Calculated properties

- scandium sulfide (Sc$_2$S$_3$) (C2/m), hafnium-on-scandium substitution, 4g site at (0, 0.33, 0), under growth conditions most favorable to the defect: r2SCAN with HSE06 band edges defect formation enthalpy with the Fermi energy at midgap -0.91 eV
- LiHo$_3$Ge$_2$O$_8$F$_2$ (C2/c), chlorine-on-oxygen substitution, 8f (0.16, 0.43, 0.37), growth conditions giving the lowest defect formation energy: r2SCAN with HSE06 band edges defect formation enthalpy with the Fermi energy at midgap 1.70 eV
- RbGe$_3$As$_3$ (Pnma), missing rubidium atom, Δμ at the growth limit of lowest defect ΔH$_f$: r2SCAN+rVV10 with HSE06 band edges defect formation enthalpy with the Fermi energy at midgap 0.14 eV
- Mo2SeS3 (P3m1), S on Se's site, in the growth that favours it most: r2SCAN+rVV10 with HSE06 band edges defect formation enthalpy with the Fermi energy at midgap -0.07 eV
- InAsSe3 (C2/m), As on In's site, in the growth that favours it most: r2SCAN+rVV10 with HSE06 band edges (remark: further charges may be stable) defect formation enthalpy with the Fermi energy at midgap 0.01 eV
- Ag2BeGeS4 (I-4), Ge vacancy, in the growth that favours it most: r2SCAN with HSE06 band edges (remark: further charges may be stable) defect formation enthalpy with the Fermi energy at midgap 2.40 eV
- bismuth tantalum oxide (BiTaO$_4$) (Pnna), lead-on-bismuth substitution, Δμ at the growth limit of lowest defect ΔH$_f$: r2SCAN with HSE06 band edges (remark: further charges may be stable) defect formation enthalpy with the Fermi energy at midgap 0.16 eV
- Zn2Ge2As3P (C2), C on P's site, in the growth that favours it most: r2SCAN with HSE06 band edges defect formation enthalpy with the Fermi energy at midgap 1.75 eV
- KDyS2 (R-3m), Ba on K's site, in the growth that favours it most: r2SCAN+rVV10 with HSE06 band edges defect formation enthalpy with the Fermi energy at midgap -0.99 eV
- aluminum tantalum oxide (AlTaO$_4$) (C2/m), missing aluminum atom, Δμ at the growth limit of lowest defect ΔH$_f$: r2SCAN with HSE06 band edges (remark: further charges may be stable) defect formation enthalpy with the Fermi energy at midgap 3.78 eV
- BiCdS$_2$Br (C2/m), bromine-on-sulfur antisite, 4i site at (0.08, 0, 0.76), under the growth conditions most favorable for the defect: r2SCAN with HSE06 band edges defect formation enthalpy with the Fermi energy at midgap 0.04 eV
- zinc indium gallium oxide (ZnInGaO$_4$) (R3m), iridium-on-indium substitution, Δμ at the growth limit of lowest defect ΔH$_f$: r2SCAN with HSE06 band edges defect formation enthalpy with the Fermi energy at midgap 0.27 eV